Within HLE17, trigonal Hf2CN4 in No. 164 is found to have a calculated lowest direct bandgap of 3.058 eV.
tetragonal CaMgS2 in No. 123 (+3.6% (001) biaxial strain, out-of-plane dimension fixed) was studied in LC-ωPBE, where its calculated lowest direct bandgap equals 7.892 eV.
Within AM05, rhombohedral Ga4AlP3As2 in No. 160 ((10-10)-plane biaxial strain: +1.5%) is found to have a calculated lowest direct bandgap of 1.015 eV.
monoclinic Cs4SeS5 in No. 8 was studied in DD-RSH-CAM, where its calculated lowest direct bandgap equals 3.418 eV.
Within B3LYP, MgCd2Hg2Te5 in R3m (+2% biaxial strain in the (0001) plane) (remark: doubtful: the k-mesh, or the interpolation on it, may be too coarse) is found to have a calculated lowest direct bandgap of 0.813 eV.
Within HSE06+D3, rhombohedral bismuth telluride in No. 166 (uniaxial [1-100] strain of -2.4%) is found to have a calculated lowest direct bandgap of 0.883 eV, a total energy per atom referenced to zero strain of 2.775 meV/atom and a uniaxial normal stress (compression negative) of -1.266 GPa. Experiment gives unstrained Bi2Te3 (R-3m) a smallest direct gap of 0.18 eV.
monoclinic Ge2BiGaTe5 in No. 8 was studied in HSE06, where its calculated lowest direct bandgap equals 0.688 eV and its directionally averaged hole effective mass (harmonic mean) equals 0.160 m_e.
Within evGW0@r²SCAN, tetragonal Pb5S2Se3 in No. 139 (+3% (001) biaxial strain, out-of-plane dimension fixed) is found to have a calculated lowest direct bandgap of 0.827 eV.